Simulation summary

hexagonal AlN (P63mc), silicon on the aluminum sublattice at a threading screw dislocation with b = [0001], [0001] Burgers vector, [0001] line, energetically preferred core among those found, defect–defect distance along the line 10.0 Å; r2SCAN; nearest-neighbor distance of Si in bulk, q = +1 1.77 Å; net charge on the silicon atom from Löwdin population analysis, for the bulk defect with total charge +1 1.47 e
the gas-phase reaction SeMeI → SeMe + I; ωB97M-V//PBE0-D3(BJ) (remark: spin-orbit coupling is treated only roughly); ΔH_diss(298 K) of the bond 158.3 kJ mol⁻¹; free energy change ΔG for the reaction at 298 K, 1 bar 125 kJ mol⁻¹; free energy change ΔG for the reaction at 500 K, 1 bar 101 kJ mol⁻¹; free energy change ΔG for the reaction at 700 K, 1 bar 78 kJ mol⁻¹
initially bare GaAs(110), after adsorbing 5.9 Cl per nm², removal of one surface atom as GaCl3(g), 1.35 nm² cell; RPBE//r²SCAN+rVV10 (remark: not checked against measurements; a rebuilt layer, which a real surface needn't reach; an upper bound); energy required for removal at the least strongly held site found, any ligands being taken from the surface 2.54 eV
gas-phase DI channel e⁻ + NiF(OH) → 2e⁻ + Ni(OH)⁺ + F; PBE0-D3(BJ)//ωB97X-D3(BJ) (remark: not checked against measurements); reaction threshold energy from thermochemistry at 0 K 13.37 eV